PET-OMat-S (machine-learned potential) predicts that DyCu3B2 [P6/mmm] has an elastic constant C44 of 69.81 GPa, a Poisson's ratio (Hill average) of 0.294, a longitudinal speed of sound in a polycrystal of 5.174 km/s, a transverse speed of sound in a polycrystal of 2.795 km/s and an elastic Debye temperature of 406.2 K.